Computed values

Within PBE+D3(BJ), a freestanding sheet of SnBeS2 [Cm, No. 8] (3-layer) is found to have an energy of cleavage of 0.5 J m-2.
ReCrO6 [P4/mmm, No. 123] was studied in PBEsol (remark: doubtful), where its calculated band gap Eg equals 0.0 eV.
Within PBEsol, a substitutional Al impurity at the Si site (Al_Si) in ordered Si0.375Ge0.625 [P-43m, No. 215] (substituted fraction x = 1/12) is found to have a substitution energy of 0.3 eV.
Within HSE06+D3(BJ), a substitutional Hg impurity at the Al site (Hg_Al) in ordered Ga0.5Al0.5Sb [Cm, No. 8] ((11-20)-oriented, in-plane biaxial strain of -1.5%, 1 of 8 sites doped) is found to have a net μ_spin per cell of 1 μB and a maximum local spin moment of 0.063 μB.